Simulation summary

WC run on ordered Sc3Sn0.5Ge0.5S2 in C2/m finished: density of states within about 0.4 eV of the Fermi level = 0.553 states/eV per atom